First-principles data

formula  space group  system  method  remark  work function [eV]
Fe3CoNi  -  (11-20) film, about 7 Å thick, with Mn for the outermost Fe  DFT (PBEsol)  -  4.01
MgZrRhIn  F-43m  (110) surface, 7.0 Å film  vdW-DF-C09  -  3.53
AlOCl  -  neutral Al vacancy in a sheet, 24-atom cell  DFT-LDA  doubtful  7.94
Mg2YAg  F-43m, #216  (110) slab, film thickness 12.4 Å  r2SCAN meta-GGA  -  3.50